MgZn2InGaO6 (Pm) (+0.5% biaxial strain in the (001) plane) was studied in PET-OMat-S (machine-learned potential), where its strain energy equals 0.497 meV per atom and its half-trace of the in-plane stress tensor (compression negative) equals 1.310 GPa.